First-principles data

(11-20) Al6Cu3Ni surface (space group P3m1), 4.1-Å-thick slab | r2SCAN | workfunction: 4.66 eV
(100) Ga2Sc2La surface (space group I4/mmm), 6.6-Å-thick slab | LDA | workfunction: 3.28 eV
Ti5VIr6 (space group Immm), (001) surface, 18.2 Å film | MS1 | workfunction: 4.58 eV
MgPtIn (space group I4mm), (100) surface, 12.1 Å film | r2SCAN | workfunction: 4.01 eV
(110) Rh5Ir3 surface (space group P4/mmm), 7.6-Å-thick slab | PBEsol | workfunction: 5.43 eV
WReSeS3, sheet | r2SCAN (remark: doubtful) | workfunction: 4.25 eV
Zr2Ni2In (space group Cmmm), (110) surface, 7.5 Å film | r2SCAN+rVV10 | workfunction: 3.70 eV
IrNb, (101) film, ~9 Å thick, outermost Nb replaced by Ta | HISS | workfunction: 4.86 eV
(10-10) PtHf6Te2 surface (space group P-62m), 6.6-Å-thick slab | PBEsol | workfunction: 3.91 eV
Y3ZnGa2 (space group P4/mmm), (110) surface, 7.4 Å film | HSE12s (remark: doubtful: the cell's symmetry or starting geometry may have kept it from a lower structure) | workfunction: 3.65 eV
La3N2S (space group P-3m1), (11-20) surface, 5.7 Å film | r2SCAN | workfunction: 2.09 eV
MgGa2Al2 (space group I4/mmm), (100) surface, 8.2 Å film | rMS-RPBEl | workfunction: 4.22 eV
MnFe7 (space group I4/mmm), (100) surface, 3.9 Å film | PBEsol+SOC (remark: doubtful) | workfunction: 4.90 eV
AuCu4 (space group Immm), (010) surface, 7.1 Å film | r2SCAN+D4 | workfunction: 4.49 eV
(110) NiRh3 surface (space group Pmmm), 8.6-Å-thick slab | PBEsol | workfunction: 5.29 eV
(001) Zn3ZrSc surface (space group Cmcm), 8.5-Å-thick slab | r2SCAN | workfunction: 4.04 eV
AlB2P2As (space group I-4m2), (100) surface, 6.9 Å film | MVS | workfunction: 5.02 eV
(10-10) Ti6BP2 surface (space group P-62m), 11.3-Å-thick slab | HSE06 | workfunction: 3.68 eV
RhCu5, (010) film, about 7 Å thick, with Pt for the outermost Cu | vdW-DF3-opt1 | workfunction: 5.79 eV
(100) Rh2YB2C surface (space group I4/mmm), 7.5-Å-thick slab | rev-vdW-DF2 | workfunction: 4.63 eV
(010) AgTeI surface (space group C2/m), 8.4-Å-thick slab | HISS+SOC | workfunction: 5.55 eV
Au2SnSb2 (space group R-3m), (0001) surface, 8.0 Å film | HSE06 | workfunction: 4.40 eV
(110) Pd4Pt surface (space group I4/m), 13.0-Å-thick slab | HSE12s | workfunction: 4.90 eV
(001) Ga2Co4Ca3 surface (space group C2/m), 7.7-Å-thick slab | HSE06 | workfunction: 2.93 eV